First-principles data

Within r²SCAN, YCoSn [Pnma, no. 62] is found to have a net magnetization of 0.00 T, a modulus of the electron spin polarization P(E_F) of 0.0 % and an E(lowest non-FM order) − E(FM) of -55 meV per magnetic atom.